Calculated properties

Crystal, Case, Functional, Remark, Result
amorphous indium zinc oxide with an atomic In:Zn ratio of 1:2, "O atom (bonded to 2 In and 2 Zn; to 2 In and 1 Zn without the defect; 3.69 Å from the defect) at an O vacancy (charge 0; the missing O was bonded to 4 In; nearest metals In at 1.7 Å, In at 1.8 Å, In at 2.5 Å, Zn at 2.9 Å and In at 2.9 Å)", r2SCAN meta-GGA, not checked against measurements; a learned potential made the glass; includes a lasting rearrangement of the glass; with the core hole its sign may differ, "initial-state O 1s core-level shift (CLS) from the mean O binding energy in the defect-free film -0.54 eV; initial-state contribution to the O 1s binding energy shift, referenced to the same atom with no defect present 0.08 eV"
the reaction CH3CH2CH2CH3* → CH3CH2CH2CH2* + H* on Ni/Si-terminated NiSi(010) (axes b < a < c), -, harmonic transition-state theory on RPBE//rev-vdW-DF2, "the reactant is unbound in this method, so this means little", decadic logarithm of the forward rate coefficient in s⁻¹ at 200 °C -2.9; decadic logarithm of the forward rate coefficient in s⁻¹ at 300 °C -0.4; decadic logarithm of the forward rate coefficient in s⁻¹ at 400 °C 1.4
amorphous gallium zinc oxide with an atomic Ga:Zn ratio of 5:1, "Ga atom (neighbours O at 1.80, 1.84, 1.85 and 1.88 Å; nearest metal Ga at 3.09 Å; 4.49 Å from the defect) at an O vacancy holding one H (charge 0; as H on metal; the missing O was bonded to 3 Ga; nearest metals Ga at 1.7 Å, Ga at 1.9 Å, Ga at 2.1 Å, Ga at 3.4 Å and Ga at 3.5 Å)", LAK on r²SCAN geometries, not checked against measurements; a learned potential made the glass; it may ionize in a larger cell; the isotropic part lacks core polarization; this form is never the stable one in HSE06, a_iso for ⁶⁹Ga 204 MHz; principal ⁶⁹Ga hyperfine coupling constant of smallest magnitude 198 MHz; intermediate-magnitude principal value of the ⁶⁹Ga hyperfine tensor 199 MHz; largest-magnitude principal value of the ⁶⁹Ga hyperfine tensor 215 MHz
ZB GaAs, "H_i-Sn_Ga, charge 0, C3v symmetry, local vibrational mode: the 2nd highest of 2, a bend or wag of H across its bond to Sn, 2-fold degenerate", r2SCAN meta-GGA, -, change in harmonic wavenumber upon deuteration at the defect's H site -210.3 1/cm; harmonic H/D frequency ratio with the defect's H replaced by D 1.405
gas-phase reaction e + IrI(CO) → Ir(CO) + I⁺ + 2e, -, ωB97M-V//ωB97X-D3(BJ), "not checked against measurements; includes a large, rough spin-orbit shift; a ground state's spin is unsure", 0 K thermochemical limit for the reaction 12.66 eV
product complex of the gas-phase oxygen transfer WO2Cl2 + CO → WOCl2 + CO2, singlet state, r²SCAN-D4//ωB97X-D3(BJ), not checked against measurements; strong spin-orbit coupling is left out, relative enthalpy at 298 K (vs. separated reactants) 42.6 kJ mol⁻¹
gas-phase dissociative ionization e⁻ + GaEt2Cl → GaEtCl + C2H5⁺ + 2 e⁻, -, ωB97M-V//ωB97X-D3(BJ), not checked against measurements, 0 K thermochemical limit for the reaction 10.93 eV
the second transition state in the aqueous oxidation of the Si-Si bond of Si(OH)-Si across the dimer of a nine-atom cage cut from Si(100) and capped with H (a cluster model of silicon) by HO2⁻, "3 further explicit waters, etchant at 1 mol/L, multistep oxidation; at this point: Si-O forms, Si-Si breaks, O-O breaks and H transfer", B3LYP-D4/C-PCM, -, Si–Si distance to the leaving group 2.548 angstrom; imaginary-mode frequency ν_i (magnitude) 377 1/cm